Task: estimate the vdW-DF2 result for Y5ScAsS5 (P1, no. 1) (remark: doubtful: it includes the strain energy of another functional's geometry).
Answer: ΔH_mix relative to Sc6AsS5 (C2/m) and Y6AsS5 (C2/m) 8.433 meV atom⁻¹

Q: What does DFT (PBEsol) give for the (11-20) surface of Ni2CuAl2 (R3m) (5.3 Å film)?
A: The E_vac − EF is 4.39 eV.

Task: estimate the HSE03 result for the (101) surface of rutile VO2 (P42/mnm) (4.8 Å film) (remark: doubtful).
Answer: electron affinity χ 4.96 eV

Q: What does r2SCAN meta-GGA give for Nb2MoSi (P42/mmc, no. 131)?
A: The DOS near EF (about ±0.4 eV) is 0.628 states/eV per atom, the Hill shear modulus is 117.9 GPa, the Hill-averaged Young's modulus is 298.9 GPa, the C11 is 387.5 GPa, the C12 is 132.2 GPa and the C13 is 117.1 GPa.

Task: estimate the DFT (PBEsol) result for a neutral B interstitial in BaRu2BP (I4mm) (25-atom cell).
Answer: DOS near EF (about ±0.4 eV) 0.497 states/eV per atom

Task: estimate the HSE06 hybrid DFT result for the (110) surface of Rh4Al (I4/m) (16.9 Å film).
Answer: calculated Eg 0.00 eV

Task: estimate the SevenNet-0+D3(BJ) (machine-learned potential) result for the (010) surface of AuGaSe2 (Pna21) (4.3 Å film).
Answer: surface energy σ 0.18 J/m^2

Q: What does r2SCAN meta-GGA give for Hf substituting for Mg in MgLa2GeO6 (R-3) (1 in 4)?
A: The cell parameter a is 5.593 Å, the c is 13.28 Å, the mean distance between the dopant and its 6 nearest neighbours is 2.129 Å and the atomic volume change ΔΩ/Ω0 is 2.247 %.

Q: What does HSE06 hybrid DFT give for cotunnite-type MnF2 (remark: not the ground state)?
A: The E_form is -2.81 eV atom⁻¹.
When MnF2 (P42/mnm) is measured, the formation enthalpy is -2.73 eV/atom (single crystal, 298 K).

Task: estimate the HSE06 hybrid DFT result for spinel CdAl2O4.
Answer: isotropic aggregate VP 7.574 km s⁻¹, transverse sound velocity vt of the polycrystalline aggregate 3.810 km s⁻¹ and elastic Debye temperature θD 580.6 K

Task: estimate the DFT (PBEsol) result for the (101) surface of Co2PdNi2 (I4/mmm) (10.0 Å film).
Answer: magnetic moment per atom 1.07 Bohr magnetons per atom

Task: estimate the GAM result for a Zn_{Al} center in MoRuAl (I4mm, no. 107) (substituted fraction x = 1/9).
Answer: DOS near EF (about ±0.4 eV) 0.536 states/eV per atom

Task: estimate the r2SCAN meta-GGA result for HfZr3Ti4Mn4Ru4 (P-43m, no. 215) (remark: doubtful).
Answer: DOS near EF (about ±0.4 eV) 0.771 states/eV per atom, spin polarisation near the Fermi level -55.47 %, maximum zone-centre phonon frequency ω_max of the modelled cell 249.4 cm^-1, maximum local spin moment 2.131 μ_B, orbital magnetic moment μL of the most magnetic species 0.021 μ_B and ΔH_mix relative to ZrTiMnRu (F-43m) and HfTiMnRu (F-43m) 0.993 meV atom⁻¹

Task: estimate the HISS result for a NbVC(010) slab (C2/m, no. 12) (9.0 Å thick film).
Answer: E_vac − EF 3.15 eV

Task: estimate the r2SCAN meta-GGA result for TiFeAl2 (F-43m, no. 216).
Answer: cell volume per atom 13.3 Å³/atom

Q: What does r2SCAN meta-GGA give for a ZrIrCoZn(110) slab (F-43m, no. 216) (8.7 Å thick film)?
A: The calculated Eg is 0.00 eV.

Task: estimate the DFT (PBEsol) result for Zr3Co2Cu3 (P-62m, no. 189).
Answer: C33 188.3 GPa, C44 63.74 GPa, Poisson's ratio (Voigt–Reuss–Hill average) 0.349, isotropic aggregate VP 5.131 km s⁻¹, transverse sound velocity vt of the polycrystalline aggregate 2.471 km s⁻¹ and elastic Debye temperature θD 333.8 K

Task: estimate the DFT-LDA result for a KICl2(11-20) slab (P63/mmc, no. 194) (12.5 Å thick film).
Answer: electron affinity χ 3.86 eV

Q: What does HSE06 hybrid DFT give for a neutral Sn vacancy in Ba3Sn2BiO9 (P-3m1) (30-atom cell) (remark: doubtful: a missing or small moment may come from starting with too little spin, or none)?
A: The DOS near EF (about ±0.4 eV) is 0.323 states/eV per atom.

Q: What does DFT (PBEsol) give for GaAl4As4Sb (Cm, no. 8)?
A: The calculated Eg is 0.19 eV.

Task: estimate the HSE06 hybrid DFT result for a neutral Au_{Ga} center in ScAuGa (P-6m2, no. 187) (simulation box of 36 atoms) (remark: doubtful).
Answer: DOS near EF (about ±0.4 eV) 0.298 states/eV per atom

Task: estimate the DFT (PBEsol) result for a MnFeAs(10-10) slab (P-62m, no. 189) (21.4 Å thick film).
Answer: calculated Eg 0.00 eV

Task: estimate the DFT-LDA result for A15 V3Au (Pm-3n).
Answer: DOS near EF (about ±0.4 eV) 1.430 states/eV per atom

Q: What does PBEsol+DMFT give for a Cr2GaC(11-20) slab (R-3m, no. 166) (7.1 Å thick film)?
A: The calculated Eg is 0.00 eV.
As measured, bulk Cr2GaC (Cr2AlC type, P63/mmc) has a band gap of 0 eV (a metal, no gap).